Calculated properties

Formula  Space group  Method  Remark  Bulk modulus [GPa]
AgAl  P63/mmc  PET-OMAD-S (machine-learned potential)  -  112
AgCuAl₂  #187  EAM (force field)  doubtful: it relaxed to a cell whose proportions differ from the given one's by over 8%  103
CuZnP  F-43m  DFT-PBEsol  -  111
GaB₂As₂Sb  #119  DFT-PBEsol  -  98